Relaxed structures from a DFT study of the reaction Bi (adatom) + As (top layer) → Bi (top layer) + As (adatom) (an adatom's exchange into the top layer) on clean InAs(110)

They can include metastable forms and reference structures, such as a clean host or a free molecule. Learned potentials proposed many of the starting structures, and made any amorphous part.

A slab (As30BiH12In30, net moment 1 μB), relaxed in r2SCAN+rVV10 with the first 24 atoms held:
73
Lattice="12.9031 0 0 0 12.1652 0 0 0 25" pbc="T T F"
H 0 1.01 6
H 4.301 1.01 6
H 8.602 1.01 6
H 0 7.093 6
H 4.301 7.093 6
H 8.602 7.093 6
H 2.151 3.679 6.18
H 6.452 3.679 6.18
H 10.753 3.679 6.18
H 2.151 9.761 6.18
H 6.452 9.761 6.18
H 10.753 9.761 6.18
In 0 0 7.429
In 4.301 0 7.429
In 8.602 0 7.429
As 2.151 4.562 7.429
As 6.452 4.562 7.429
As 10.753 4.562 7.429
In 0 6.083 7.429
In 4.301 6.083 7.429
In 8.602 6.083 7.429
As 2.151 10.645 7.429
As 6.452 10.645 7.429
As 10.753 10.645 7.429
In 6.458 2.958 9.539
In 10.747 2.954 9.536
In 2.153 9.008 9.51
In 6.452 9.028 9.539
In 10.75 9.026 9.538
As -0.001 1.442 9.592
As 4.307 1.442 9.592
As 8.601 1.425 9.608
In 2.152 2.963 9.552
As 4.306 7.496 9.616
As 8.601 7.502 9.608
As 12.901 7.499 9.614
As 2.152 10.58 11.633
As 6.463 4.426 11.741
As 10.742 4.424 11.738
In 4.312 5.958 11.74
In 8.605 5.981 11.736
In 12.891 5.956 11.732
As 6.464 10.506 11.734
As 10.743 10.504 11.734
In 4.343 12.058 11.692
In 8.605 12.051 11.727
In 12.863 12.057 11.689
As 2.151 4.431 11.763
As 0.001 1.384 13.833
As 4.301 1.387 13.836
In 2.147 9.076 13.775
As 8.603 1.417 13.881
As 4.3 7.534 13.87
As 12.901 7.53 13.864
As 8.602 7.556 13.872
In 2.149 2.918 13.974
In 6.438 2.942 13.965
In 10.767 2.939 13.962
In 6.439 9.088 14
In 10.764 9.085 13.999
In 8.607 5.545 15.515
In 4.376 5.602 15.62
In 12.836 5.602 15.617
In 8.607 11.644 15.626
In 4.338 11.741 15.735
In 12.876 11.75 15.744
As 2.161 10.137 16.236
As 6.493 4.251 16.269
As 10.718 4.251 16.266
As 6.455 10.338 16.349
As 10.759 10.342 16.347
Bi 2.153 4.121 16.639
As 2.149 0.324 17.193
